Calculated properties

With PBEsol, we obtain for Mn2AsCl [P3m1] (remark: not the ground state) a formation energy per atom of 0.2 eV/atom.
With PBE, we obtain for hexagonal ordered Ta₀.₅Nb₀.₅Co₂ [P6̄m2] a formation energy per atom of -0.2 eV/atom.
Calculations on monoclinic WHfO₄ [P2/c] with LDA (remark: doubtful: it includes the strain energy of another functional's geometry) yield a formation energy per atom of -2.9 eV/atom.
With PBE+D3(BJ), we obtain for monoclinic ordered MoSe₁.₇₅Te₀.₂₅ [Pm] a formation energy per atom of -0.6 eV/atom.